Calculated properties

According to r2SCAN meta-GGA, the Hf2CuSi4 (041) surface (Cmcm) has a work function of 4.88 eV.
At the DFT-LDA level, the Nb3Te2 (001) surface (I4/mmm) shows a work function of 4.03 eV.